Calculated properties

ferroelectric o-phase (Pca21) Hf0.5Zr0.5O2 (001) layer between two grounded W (110) contacts, 8 cation planes thick, ordered alloy, bcc W strained to fit the film, abrupt single-domain model, polarization counted from cubic fluorite, with 1 O removed for each outermost cation at its top interface, polarized away from the top interface
functional: r2SCAN+rVV10
remark: not checked against measurements
E_z in the film (+z along the out-of-plane polarization): 2.3 MV/cm

shorted ZrO2 FeCAP (Pca21 phase, (001) orientation) with RuAl(110) on both sides, 8 cation layers, mismatch taken up by straining the CsCl-type RuAl, abrupt interfaces, no domain walls, P = 0 taken at cubic fluorite
functional: TASK on r2SCAN+rVV10 geometries
remark: not checked against measurements
E_z in the film (+z along the out-of-plane polarization): 1.1 MV/cm

a shorted capacitor of wurtzite Al0.67Sc0.33N (0001) between Ti-ended TiN(111) electrodes, 8 cation planes thick, ordered alloy with zigzag chains of the rarer cation, rock-salt TiN strained to fit the film, abrupt single-domain model, with 1/3 N removed for each outermost cation at its top interface, polarized away from the top interface
functional: RPBE on r2SCAN+rVV10 geometries
remark: not checked against measurements; the electrode is strained by up to 5.6%
E_z in the film (+z along the out-of-plane polarization): 7.4 MV/cm

TiN(001)/P4mm-PbTiO3(001)/TiN(001) capacitor under short-circuit boundary conditions, 17 cation planes thick, ending in TiO2, rock-salt TiN strained to fit the film, abrupt single-domain model
functional: RPBE on r2SCAN+rVV10 geometries
remark: not checked against measurements; the electrode is strained by up to 8.1%; sensitive to the k-mesh; carriers spilled into the film in r2SCAN+rVV10, so barriers and fields reflect a pinned band edge, not the interface
E_z in the film (+z along the out-of-plane polarization): -1.3 MV/cm

ferroelectric o-phase (Pca21) Hf0.5Zr0.5O2 (111) layer between two grounded Ru (0001) contacts, 6 cation planes thick, ordered alloy, hcp Ru strained to fit the film, abrupt single-domain model, polarization counted from cubic fluorite, with Al in place of all the outermost cations and 1/2 O removed for each outermost cation at its top interface, polarized toward the top interface
functional: LDA on r2SCAN+rVV10 geometries
remark: not checked against measurements
E_z in the film (+z along the out-of-plane polarization): 0.0 MV/cm

SrMoO3/t-KNbO3 (P4mm)/SrMoO3 (001) junction with MoO2-terminated electrodes at zero bias (short circuit), ferroelectric thickness 17 cation layers, KO terminal planes, cubic perovskite SrMoO3 contacts strained to match the film, ideally abrupt interfaces, one domain
functional: TASK on r2SCAN+rVV10 geometries
remark: not checked against measurements; sensitive to the k-mesh; carriers spilled into the film in r2SCAN+rVV10, so barriers and fields reflect a pinned band edge, not the interface
E_z in the film (+z along the out-of-plane polarization): -1.7 MV/cm

a shorted capacitor of wurtzite GaN (0001) between Si-ended CoSi2(111) electrodes, 8 cation planes thick, fluorite-type CoSi2 strained to fit the film, abrupt single-domain model
functional: r2SCAN+rVV10
remark: not checked against measurements; an electrode reconstructed; a band edge is near the Fermi level in r2SCAN+rVV10, so carriers may spill into the film
E_z in the film (+z along the out-of-plane polarization): 5.1 MV/cm

a shorted capacitor of polar (Pca21) Hf0.5Zr0.5O2 (001) between Mo(110) electrodes, 8 cation planes thick, ordered alloy, at +2% biaxial strain, bcc Mo strained to fit the film, abrupt single-domain model, polarization counted from cubic fluorite
functional: r2SCAN+rVV10
remark: not checked against measurements
E_z in the film (+z along the out-of-plane polarization): -0.6 MV/cm